Calculated properties

Calculations on an O atom (bonded to 3 In; 2.95 Å from the defect) at interstitial H (charge -1; as H on metal; nearest metals Ga at 1.8 Å, In at 1.9 Å, In at 3.0 Å, In at 3.6 Å and In at 3.7 Å) in amorphous In-Ga mixed oxide with a molar In-to-Ga ratio of 1:1 with LAK on r2SCAN geometries (remark: such values missed their lab check; a learned potential made the glass; usually not the lowest form at this charge; includes a lasting rearrangement of the glass) yield a ¹⁷O quadrupole coupling C_Q (eQV_zz/h) of -3.50 MHz.
With rev-vdW-DF2, we obtain for the reaction CCHCHCC* → CCHCHC* + C* on Ir(100) (remark: not checked against measurements) an energy of reaction with all species adsorbed separately of -0.43 eV.